First-principles data

Formula	Symmetry	Case	Theory	Remark	Work function Φ [eV]
SrAg2Zn	R-3m	(11-20) surface, 9.1 Å film	PBEsol	-	3.6
RhPt2Zn	-	(100)-oriented film, ~8 Å thick ({110} of the parent tetragonal lattice)	PBEsol	-	5.2
VPt3	-	(001)-oriented film, ~9 Å thick ({0001} of the parent hexagonal lattice)	r2SCAN	doubtful	5.3
Pt5PdGe2Si	Amm2	(010)-oriented surface, 11.4 Å thick	r2SCAN	-	5.0
Ti5VRh6	Immm	(001)-oriented surface, 12.1 Å thick	r2SCAN	-	4.3
YPdBi2	P4/nmm	(100) surface, 6.9 Å film	PBEsol	-	4.1
In6Al7	R-3m	(10-11)-oriented surface, 9.5 Å thick	r2SCAN	-	4.0
Zr3TiTe8	-	As replacing Te (next to 1 Ti and 2 Zr) in a sheet, 1 in every 24 substituted	HSE06	-	5.3
Sc6Se5S	C2/m	(010)-oriented surface, 11.4 Å thick	HSE06	-	2.8
PtNi3	I4/mmm	(100)-oriented surface, 9.0 Å thick	optB88-vdW	-	5.1
La6CN2	P-1	(110)-oriented surface, 6.2 Å thick	HISS	-	2.5
YAuBi2	P4/nmm	(100)-oriented surface, 9.2 Å thick	HSE06	-	3.9
Y2TeSe	P4mm	(110) surface, 11.6 Å film	WC	-	3.0
ZrTiCoPd	-	(110) film, about 8 Å thick (on the ordered crystal's own axes)	optB88-vdW	-	3.6
Mg4Au3Ga	P4/mmm	(110) surface, 9.3 Å film	HSE06	-	3.9
MoCoNi2Si5	I-4m2	(100)-oriented surface, 5.6 Å thick	HSE06	-	4.7